First-principles data

| Compound | Symmetry | System | Theory | Remark | Result |
|---|---|---|---|---|---|
| TiO2(101) (anatase, clean surface) | - | surface Ti atom (bonded to 5 O, and to F of the adsorbate; 0.9 Å below the adsorbate-free surface's top heavy atom) beside intact adsorbed octafluorocyclobutane, surface coverage 0.86 nm⁻² | PBEsol ΔSCF on r2SCAN+rVV10 geometries | its lab check passed, but had no case like this; less sure for a transition metal in a compound | core-level Ti 2p3/2 binding-energy shift (relative to the substrate's own line) -0.08 eV |
| N-on-O substitutional defect near the amorphous Al2O3/amorphous InGa3Zn2O8 heterointerface | - | 6.3 Å into the a-InGa3Zn2O8 from interface 1 | TASK | one site in one model; one charge is only metastable; the glass itself may hold the carrier; includes a wider rearrangement of the stack; an unsure charge correction; its depth differs with its charge; the same calculation in HSE06 missed its lab check | transition level above valence band of amorphous InGa3Zn2O8 (+3/+2) 3.00 eV |
| Ir(111), with a quarter layer of O in fcc hollows (2×2) | - | C atom (bonded to 2 H and 2 C; one of 2 alike) of intact adsorbed (1,3-cyclohexadiene)(methylcyclopentadienyl)iridium, coverage 0.98 per nm² | RPBE ΔSCF on r2SCAN+rVV10 geometries | not checked against measurements; partly dissociated, with a bond stretched by over 18%; a bond of the surface opens | core-level C 1s binding-energy shift (relative to C bonded to 2 H and 2 C in gaseous Ir(MeCp)(chd), after adding the adsorbate-free surface's work function) 0.60 eV |
| gaseous Zn(SiCl3)Cl | - | name: chloro(trichlorosilyl)zinc | binary-encounter-Bethe (BEB) theory on G0W0 levels//ωB97X-D3(BJ) | this method missed its lab check | peak total electron-impact ionization cross section 18.7 Å² |
| alpha-Al2O3 | R-3c | pair made of a Ga atom occupying an Al lattice site and a Ga atom occupying an Al lattice site, charge -1, spin 1/2, about C1 symmetry, nucleus: O with 2 Al at 1.79 to 1.86 Å and 2 Ga at 1.99 to 2.00 Å, 2.0 Å from the atom with the most spin | PBEsol on HSE06 geometries | this charge is never the stable one | isotropic ¹⁷O hyperfine coupling a -170 MHz; axial ¹⁷O hyperfine coupling b (A∥ = a + 2b) -14.1 MHz; net spin on the atom (in its Voronoi cell) 0.102 electrons |
| zircon-type HfSiO4 | - | pair made of a P atom occupying a Si lattice site and a La atom occupying a Hf lattice site, charge -2, atom: P with 3 O at 1.57 Å and 1 Si at 2.30 Å, part of the defect | r2SCAN meta-GGA | - | Bader charge of P (ground state) 2.30 e |
| the second intermediate in the aqueous cleavage of the Si-N bond of Si(NH2)2(OH)-NHSiH3 (a cluster model of silicon nitride) by HF | - | 1 further explicit water, etchant at 1 mol/L, associative path; at this point: adduct | B3LYP-D4/C-PCM | - | Si-N distance (bond to the leaving group) 2.030 Å; Si-F distance (new bond) 1.663 Å; angle between the new bond and the bond to the leaving group 86 degrees |
| a-In2O3 | - | O atom (bonded to 4 In; 3.77 Å from the defect) at interstitial H (charge -1; as H on metal; nearest metals In at 1.9 Å, In at 2.0 Å, In at 2.8 Å, In at 3.0 Å and In at 3.3 Å) | r2SCAN meta-GGA | not checked against measurements; a learned potential made the glass; usually not the lowest form at this charge; without the cell's charged background, about 0.2 eV higher per unit of positive charge; with the core hole its sign may differ | initial-state O 1s binding-energy shift (relative to its element's mean in the defect-free film) 0.54 eV; initial-state O 1s binding-energy shift (relative to the same atom without the defect) -0.15 eV |